DFT results

r2SCAN gives diffusion of interstitial I in TiSi$_2$ [No. 63] (at the rate-limiting saddle point for three-dimensional migration, I adjacent to 2 Ti and 5 Si, host Si shifted off the lattice sites, while at equilibrium I replaces one Si and pushes it out) a closest I-Ti contact of 2.40 Å, a closest I-Si contact of 2.44 Å, an off-centre distance of iodine from the closest ideal silicon site (vacated) of 1.56 Å and an I jump distance of 2.45 Å.